Task: estimate the PBE0-D3(BJ)//ωB97X-D3(BJ) result for the gas-phase dissociative electron attachment e⁻ + Cu(nacnac)(C2H4) → Cu(C2H4) + nacnac⁻ (nacnac: N,N'-dimethyl-2,4-pentanediiminato) (remark: not checked against measurements).
Answer: reaction threshold energy from thermochemistry at 0 K 2.93 eV